Compound & Symmetry & Functional & V/N [Å³ per atom] \\
\hline
Zr6CN5 & R32 & hybrid DFT (HSE06) & 12.4 \\
Cl$_3$HHg & P-1 & HSE06+D3 & 27.2 \\